Computed values

germanium-doped cubic BN (space group F-43m), 1.56% N-site substitution, 1.3×10²¹ cm⁻³, neutral impurities periodically arranged on sites of 3m symmetry, undoped crystal's r2SCAN cell dimensions, no spin-orbit interaction
functional: TASK on r2SCAN geometries
remark: not checked against measurements; another form is close in energy, and other methods may prefer it
theoretical mean energy of the second-lowest minority-spin Ge p level in the gap (above the valence band edge): 2.97 eV
theoretical bottom of the second-lowest minority-spin Ge p level in the gap (above the valence band edge): 2.81 eV
theoretical top of the second-lowest minority-spin Ge p level in the gap (above the valence band edge): 3.21 eV
filling of the second-lowest minority-spin Ge p level in the gap: 0.0 %
share on Ge of the second-lowest minority-spin Ge p level in the gap: 37 %